We ran r2SCAN+rVV10 on HfO₂:(Ba,Mo) in the polar Pca2₁ phase, on 3.12% and 3.12% of cation sites respectively (stress-free, one SQS (Hf₃₀BaMoO₆₄), homogeneous switching, polar layers become spacers and spacers become polar) and found that its mean distance moved by the anions relative to the cations is 0.570 Å and its effective charge of an anion over its travel is -1.95 e.

When HfO₂:(Si,Ti) in the polar Pca2₁ phase, on 6.25% and 6.25% of cation sites respectively (fully relaxed, one Hf₂₈Si₂Ti₂O₆₄ SQS, uniform shift-across (SA) switching path through Pbcm, O passing through the cation planes) is calculated with r2SCAN+rVV10 (remark: the polar phase is strongly distorted), the mean distance moved by the anions relative to the cations is 0.908 Å and the effective charge of an anion over its travel is -2.04 e.

We ran r2SCAN+rVV10 on wurtzite Al₀.₇₅Sc₀.₂₅N doped with Hf (6.25% of cation sites), charge-compensated by cation vacancies (2.08% of cation sites) ((0001)-oriented film at -2% epitaxial strain, biaxial, one Al₃₂Sc₁₂Hf₃N₄₈ special quasirandom structure, uniform switching through the hexagonal layered (h-BN-type) phase) and found that its mean distance moved by the anions relative to the cations is 1.089 Å and its effective charge of an anion over its travel is -2.96 e.

When the polar Pca2₁ phase of HfO₂ with 12.5 cat.% Y and compensating vacancies on 3.12% of O sites (uniform cation-plane-crossing switching path through Pbcm (oxygen crosses), (001) film, ε_biax = +2%, one quasirandom Hf₂₈Y₄O₆₂ cell) is calculated with r2SCAN+rVV10, the mean distance moved by the anions relative to the cations is 0.768 Å and the effective charge of an anion over its travel is -2.06 e.